When BiI6KMg (P312) is calculated with PET-OMAD-S (machine-learned potential), the lowest zone-centre optic mode frequency (negative when imaginary) is 13.51 cm⁻¹.

When Co2FeNi9 (P4/mmm) is calculated with r2SCAN, the lowest zone-centre optic mode frequency (negative when imaginary) is 111.3 cm⁻¹.

When CH3Cl (P21/c) (P = 4 GPa) is calculated with HSE06+D3(BJ), the lowest zone-centre optic mode frequency (negative when imaginary) is 63.35 cm⁻¹.

We ran SevenNet-l3i5 (machine-learned potential) on MoN3Nb3 (Immm) and found that its lowest zone-centre optic mode frequency (negative when imaginary) is -108.5 cm⁻¹.

When Ca2LiPt4Ge3 (P-4m2) is calculated with MACE-MPA-0 (machine-learned potential), the lowest zone-centre optic mode frequency (negative when imaginary) is 40.19 cm⁻¹.

When CO2 (carbon dioxide) (P42/mnm) (P = 4 GPa) is calculated with vdW-DF3-opt1, the lowest zone-centre optic mode frequency (negative when imaginary) is 148.8 cm⁻¹.

We ran PET-MAD-S 1.6 (machine-learned potential) on Cu6TaTi2 (P6/mmm) and found that its lowest zone-centre optic mode frequency (negative when imaginary) is 41.33 cm⁻¹.

We ran PET-OMAD-S (machine-learned potential) on Au3Cu2Sn (Cmmm) and found that its lowest zone-centre optic mode frequency (negative when imaginary) is 33.65 cm⁻¹.

We ran SevenNet-0 (machine-learned potential) on EuS4Ta (C2/c) and found that its lowest zone-centre optic mode frequency (negative when imaginary) is 44.22 cm⁻¹.

When CsGeBiI6 (P312) is calculated with PET-OMAD-S (machine-learned potential), the lowest zone-centre optic mode frequency (negative when imaginary) is 12.97 cm⁻¹.

When La3Mg4Y (P4/mmm) is calculated with WC, the lowest zone-centre optic mode frequency (negative when imaginary) is 61.66 cm⁻¹.

When IO4Sb2Yb (P4/mmm) is calculated with PBEsol, the lowest zone-centre optic mode frequency (negative when imaginary) is 59.95 cm⁻¹.